Simulation summary

formula	symmetry	system	functional	magnetic moment per atom [μB/atom]
SrCu3O4	Cmmm	-1% uniaxial strain along [010]	PBEsol	0.0
monoclinic VHfSe4	P2/m	-	r2SCAN+D3(BJ)+SOC	0.2